Simulation summary

Q: What does DFT-r2SCAN give for La3AgAl3Ge2 in P-62m?
A: The a is 7.365 angstrom, the c is 4.478 angstrom, the density ρ is 5.927 g/cm3, the mean NN distance is 2.910 angstrom and the smallest interatomic separation is 2.795 angstrom.

Q: What does WC give for K2MgGeSe4(100) in I-42m (11.9 Å thick) (remark: doubtful: it includes the strain energy of another functional's geometry)?
A: The surface formation energy is 0.26 J/m2.